Calculated properties

* monoclinic Cu₂CdGeSeS₃ in Cm: DFT-r2SCAN energy of formation -0.5 eV/atom
* CaCuSF in P4/nmm: DFT-r2SCAN energy of formation -2.3 eV/atom
* orthorhombic Sm₁₁Ni₄In₉ in Cmmm: r2SCAN+rVV10 energy of formation -0.6 eV/atom
* SiBCP in P3m1: DFT-r2SCAN energy of formation -0.2 eV/atom
* hexagonal BaMo₃N₆ in P-62m: DFT-r2SCAN energy of formation -0.4 eV/atom
* cubic CoGe₂ in Fm-3m: DFT-r2SCAN energy of formation 0.0 eV/atom
* orthorhombic YHF₂ in Pnma: DFT-r2SCAN energy of formation -3.1 eV/atom
* tetragonal Ta₉Co₈CuGa₂Ge₇ in I-4m2: DFT-r2SCAN energy of formation -0.4 eV/atom
* orthorhombic YRe₂SiC in Cmcm: DFT-r2SCAN energy of formation -0.5 eV/atom
* trigonal Y₃CNS in P3m1: DFT-HSE06 energy of formation -1.5 eV/atom
* orthorhombic IrPt₃Cu₂Au₂As in Amm2: r2SCAN+rVV10 energy of formation 0.0 eV/atom
* tetragonal Hf₂Nb₅Co in P4/mmm: DFT-r2SCAN energy of formation -0.1 eV/atom
* rhombohedral FeIn₂SnO₆ in R3: DFT-r2SCAN energy of formation -1.7 eV/atom
* tetragonal SnGe₆Si in I-42m: DFT-r2SCAN energy of formation 0.0 eV/atom
* rhombohedral In₂SbTe₄ in R-3m: optB86b-vdW energy of formation -0.2 eV/atom
* rhombohedral Ni₂TeS₃ in R-3m: r2SCAN+rVV10 energy of formation -0.3 eV/atom
* tetragonal Ag₃CdIn₄ in I4/mmm: r2SCAN+rVV10 energy of formation 0.0 eV/atom
* Sc3B4S in P-6m2: DFT-r2SCAN energy of formation -1.1 eV/atom
* rhombohedral CoAlO₃ in R3c: DFT-r2SCAN energy of formation -2.3 eV/atom
* LiMgGa in Pnma: DFT-r2SCAN energy of formation -0.2 eV/atom
* hexagonal NaTaSe₂ in P6₃/mmc: DFT-r2SCAN energy of formation -1.1 eV/atom
* rhombohedral Cu₃Ag₃Sn₄Ge₆P₁₂ in R3m: DFT-HSE06 energy of formation -0.1 eV/atom
* tetragonal Ta₂Fe₄GaAl in P4/mmm: DFT-r2SCAN energy of formation -0.2 eV/atom
* hexagonal Li₂O₂: r2SCAN+rVV10 energy of formation -1.6 eV/atom; vs experiment: formation enthalpy = -632.62 kJ/mol (hexagonal, 298 K)